Calculated properties

Task: estimate the r2SCAN+rVV10 result for LiSc3I8 in R-3m.
Answer: modulus of elasticity in shear 10.3 GPa, Young's modulus of elasticity 26.0 GPa, Poisson coefficient 0.26, mass density 4.70 g/cc, bulk modulus of elasticity 17.0 GPa and universal anisotropy factor A_U 1.6

Task: estimate the r2SCAN+rVV10 result for C2CaO6Tl2 in R-3m, #166.
Answer: average electron effective mass 1.30 m_0

Task: estimate the r2SCAN+rVV10 result for C15H13Br4NO4 in P-1, #2.
Answer: average electron effective mass 25.00 m_0

Task: estimate the r2SCAN+rVV10 result for C7H16N2O4S in P-1.
Answer: VB1–VB2 splitting 0.36 eV

Q: What does r2SCAN give for Ce2N6PuSr3 in C2/m, #12?
A: The hull distance is 7 meV/atom, the atomization energy per atom is 5.14 eV per atom, the mass density is 7.11 g/cc and the formation enthalpy with spin-orbit coupling is -1.383 eV per atom.

Q: What does r2SCAN+U give for LiNiO4Pt in Imma, #74?
A: The V/N is 10.6 Å3/atom.

Task: estimate the r2SCAN+rVV10 result for CsHoS4Si in P212121, #19.
Answer: electric field gradient V_zz at Cs 7.01 ×10²¹ V/m², Cs quadrupolar asymmetry parameter η_Q 0.30, Cs NQCC (absolute value) 0.582 MHz, frequency of the uppermost Cs NQR line 0.124 MHz, electric field gradient V_zz at Si -1.13 ×10²¹ V/m² and Si quadrupolar asymmetry parameter η_Q 0.63

Task: estimate the r2SCAN result for MoW2 in I4/mmm, #139.
Answer: electric field gradient V_zz at W -1.06 ×10²¹ V/m², W quadrupolar asymmetry parameter η_Q 0.00, electric field gradient V_zz at Mo 1.04 ×10²¹ V/m², Mo quadrupolar asymmetry parameter η_Q 0.00, Mo NQCC (absolute value) 0.552 MHz and frequency of the uppermost Mo NQR line 0.166 MHz

Q: What does r2SCAN give for SrY2InO in P4/mmm?
A: The plasma frequency is 2.96 eV, the square root of the mean-square Fermi velocity is 4.33 ×10⁵ m/s, the product of resistivity and mean free path is 24.6 ×10⁻¹⁶ Ω m², the min. plasma freq. is 2.44 eV, the maximum plasma frequency is 3.19 eV and the resistivity × MFP along the best axis is 21.1 ×10⁻¹⁶ Ω m².

Q: What does r2SCAN+rVV10 give for Ac2KS6U in R3, #146?
A: The average electron effective mass is 13.00 m_0.

Q: What does r2SCAN+U give for CaCuGeO4·H2O in P21/c?
A: The ⟨q_Bader⟩(Ca) is 1.64 e, the ⟨q_Bader⟩(Cu) is 1.20 e, the ⟨q_Bader⟩(Ge) is 2.43 e, the ⟨q_Bader⟩(O) is -1.31 e and the ⟨q_Bader⟩(H) is 0.63 e.

Task: estimate the r2SCAN result for Sr2Pd2In in Fdd2.
Answer: partial DOS of Sr 4d states at E_F per eV and Sr atom 0.41, partial DOS of Pd 4d states at E_F per eV and Pd atom 0.22, partial DOS of In 5s states at E_F per eV and In atom 0.035 and partial DOS of In 5p states at E_F per eV and In atom 1.20

Task: estimate the r2SCAN result for GaScZr in I4mm, #107.
Answer: V/N 20.5 Å3/atom

Task: estimate the r2SCAN result for LaZnSnH in P4/nmm.
Answer: ε_2 at 3 eV excluding the intraband (Drude) term 20 and ε_2 at 5 eV excluding the intraband (Drude) term 6.2

Task: estimate the r2SCAN result for Bi2NbRh2Y in Pmn21, #31.
Answer: ∂E_g/∂p 1.1 meV/GPa, computed bandgap volume deformation potential α_V -0.13 eV, computed slope of the minimum direct gap vs. ln(V/V_0) -1.22 eV and bulk modulus of elasticity 117 GPa

Q: What does r2SCAN+rVV10 give for Se4SrY2 in Pnma, #62?
A: The elastic modulus c11 is 80.5 GPa, the elastic modulus c12 is 32.7 GPa, the elastic modulus c13 is 35.8 GPa, the elastic modulus c22 is 111 GPa, the elastic modulus c23 is 40.3 GPa and the elastic modulus c33 is 106 GPa.